Simulation summary

PBEsol gives tetragonal La2CrIr3P4 (P-4m2) a density of states N(E) averaged over approximately EF ± 0.2 eV of 0.385 states/eV per atom, an electron spin polarization in an energy window around EF of 12.06 % and a largest single-site spin moment (m_max) of 2.186 μ_B. r2SCAN+SOC gives Hf2ZnAl (Amm2) a density of states N(E) averaged over approximately EF ± 0.2 eV of 0.642 states/eV per atom, a Fermi-surface average of vF of 4.538 10⁵ m/s and an energy relative to the Pmmm phase of -59.07 meV per atom. optB88-vdW predicts that orthorhombic Nb3AlN (Cmcm) has a density of states N(E) averaged over approximately EF ± 0.2 eV of 0.572 states/eV per atom. vdW-DF-cx gives cubic Sn2Ge (Fm-3m) a density of states N(E) averaged over approximately EF ± 0.2 eV of 0.394 states/eV per atom, a Fermi-surface average of vF of 9.054 10⁵ m/s, an elastic stiffness constant C11 of 47.83 GPa, an elastic stiffness constant C12 of 43.74 GPa and an elastic stiffness constant C44 of -5.03 GPa. r2SCAN+rVV10 predicts that monoclinic NbWTe4 (Cm) has a density of states N(E) averaged over approximately EF ± 0.2 eV of 0.474 states/eV per atom. PBEsol gives monoclinic Ga3BN2P2 (Pm) a density of states N(E) averaged over approximately EF ± 0.2 eV of 0.183 states/eV per atom. HSE03 gives trigonal Pt2Al3 (P-3m1) ([0001], [1-100] shear strain component = +1.5%) a density of states N(E) averaged over approximately EF ± 0.2 eV of 0.157 states/eV per atom. HSE06 gives tetragonal Ir4Mg3Si (I4/mmm) (using the Ir4Zn3Si cell parameters) a density of states N(E) averaged over approximately EF ± 0.2 eV of 0.206 states/eV per atom, an arithmetic mean of the Voigt and Reuss shear moduli of 131.5 GPa, a Young's modulus (Voigt–Reuss–Hill average) of 333.6 GPa, an elastic stiffness constant C11 of 431.3 GPa, an elastic stiffness constant C12 of 151.6 GPa and an elastic stiffness constant C13 of 155.6 GPa. r2SCAN gives Ba2Ag4Sn3As (P-4m2) a density of states N(E) averaged over approximately EF ± 0.2 eV of 0.413 states/eV per atom. BEEF-vdW predicts that tetragonal Pt5NiAg4 (P4/mmm) has a density of states N(E) averaged over approximately EF ± 0.2 eV of 0.742 states/eV per atom, an electron spin polarization in an energy window around EF of -25.27 % and a largest single-site spin moment (m_max) of 0.868 μ_B. PBEsol predicts that tetragonal IrCu7 (P4/mmm) has a density of states N(E) averaged over approximately EF ± 0.2 eV of 0.478 states/eV per atom. LDA (VWN) predicts that orthorhombic RuWO4 (Cmmm) has a density of states N(E) averaged over approximately EF ± 0.2 eV of 0.488 states/eV per atom. r2SCAN gives orthorhombic Ru3Ni (Imm2) a density of states N(E) averaged over approximately EF ± 0.2 eV of 1.014 states/eV per atom, a Fermi-surface average of vF of 3.553 10⁵ m/s, an arithmetic mean of the Voigt and Reuss shear moduli of 141.8 GPa, a Young's modulus (Voigt–Reuss–Hill average) of 368.6 GPa, a Poisson's ratio (Voigt–Reuss–Hill average) of 0.299 and a longitudinal sound velocity vl (polycrystalline) of 6.508 km/s. PBEsol predicts that hexagonal RhCo6Pt (P-6m2) has a density of states N(E) averaged over approximately EF ± 0.2 eV of 0.783 states/eV per atom, an electron spin polarization in an energy window around EF of -43.79 % and a largest single-site spin moment (m_max) of 1.798 μ_B. LAK predicts that Nb2Au4Cd3 (P-3m1) (on the lattice of Zr2Au4Cd3) has a density of states N(E) averaged over approximately EF ± 0.2 eV of 0.546 states/eV per atom. vdW-DF2 predicts that hexagonal GdHgGa (P63/mmc) (+2% [1-100] uniaxial strain) has a density of states N(E) averaged over approximately EF ± 0.2 eV of 0.829 states/eV per atom, an electron spin polarization in an energy window around EF of -38.20 % and a largest single-site spin moment (m_max) of 6.841 μ_B.